Calculated properties

crystal & space group & case & functional & remark & computed minimum direct energy gap [eV] \\
\hline
ordered AgCl$_{0.5}$Br$_{0.5}$ & R$\bar{3}$m, no. 166 & - & HSE06@PBE & - & 2.046 \\
KNbO3 & Amm2 & +4.5% shear strain between [001] and [010] & PBE0@PBE & - & 5.288 \\
sodium azide & C2/m, no. 12 & P = 3 GPa & GW (G0W0 from PBE) & - & 8.221 \\
AsSbSeTe$_{2}$ & R3m, no. 160 & - & HSE06@PBE & doubtful: the step to a band edge, which was taken from another method's bands, may not hold here & 0.255 \\